transition-state theory on optB88-vdW//r2SCAN+rVV10 predicts that tetrakis(dimethylamido)hafnium adsorbed on a full inhibitor layer of acetic acid (bound by AcOH → C2H3O2* + ½ H2; 7.2 per nm²) on clean Pt(111) (10 Pa gas pressure, 1.67 nm² cell) (remark: not checked against measurements; with estimated vibrations) has a log₁₀ of the equilibrium fractional surface coverage of the undissociated molecule at 250 °C, reactions excluded of -9.1.

transition-state theory on optB88-vdW//r2SCAN+rVV10 gives MoCl5 adsorbed on a full inhibitor layer of bis(dimethylamino)dimethylsilane (bound by SiMe2(NMe2)2 → SiC4H12N* + C2H6N*; 1.3 per nm²) on clean (001) surface of C54-type TiSi<sub>2</sub> (10 Pa gas pressure, 1.57 nm² cell) (remark: not checked against measurements; the inhibitors move aside, over an unknown barrier; the slab has a lower form; with estimated vibrations) a log₁₀ of the equilibrium fractional surface coverage of the undissociated molecule at 400 °C, reactions excluded of 0.0.